As measured, Zr (P63/mmc) has a = 3.231, c = 5.146 Å (α, hexagonal). MS2 gives hexagonal close-packed zirconium a unit-cell edge length a of 3.229 Å and a c-axis length of 5.144 Å.
In the lab, CdTe (F-43m) shows a band gap of 1.5 eV (zinc blende). BLYP gives zinc-blende CdTe in F-43m a computed direct band gap of 0.28 eV.
PBE+U predicts that trirutile nickel tantalate has a formation energy per atom of -2.78 eV per atom.
r²SCAN+rVV10 predicts that ThSi2-type BaGe2 in I41/amd has a crystal cohesive energy of 4.06 eV per atom.